DFT results

compound  symmetry  system  method  remark  electron effective mass [m_e]
ordered ZnSe$_{0.2}$Te$_{0.8}$  R3m  -  PBEsol  -  0.10
BiSbTe$_3$  C2/m  -  GLLB-SC  -  0.12
Mg$_3$SbAs  C2/m  -  PBE+D3(BJ)  -  0.22
cadmium(II) chloride  R-3m  -  r²SCAN+D3(BJ)  -  0.38
Al3GaF12  Im-3m  -  PBE+D3(BJ)  -  0.62
ordered HfGe$_{0.5}$Si$_{0.5}$O$_4$  I-4  -  PBE  -  1.26
Pb$_3$Hf$_2$TiO$_9$ (lead hafnium titanium oxide)  Cm  -  WC  doubtful  0.41
ScLaY$_2$Si$_4$O$_{14}$  C2  -  PBEsol  -  2.27
AgInI$_2$ (silver indium iodide)  I4/mcm  -  PBEsol  -  0.37
ordered Ge$_{1.5}$Si$_{0.5}$HfN$_4$  C2  -  LAK  doubtful  0.71
As$_2$SSeBr$_2$  P2$_1$/m  -  r²SCAN+D3(BJ)-ATM  -  0.37
In3Ga2P5  I-4m2  -  r²SCAN+rVV10  -  0.11
WCu$_2$S$_2$Se$_2$  Cmm2  ultrathin sheet, number of layers: 1  optB88-vdW  doubtful  1.18
HfGeSi4N8  Pm  -  MS2  -  0.52
delta-gallium(II) selenide  -  ultrathin sheet, 4 monolayers  rev-vdW-DF2  -  0.12
BiSbSe$_2$S  R3m  -  PBE+D3(BJ)  -  0.26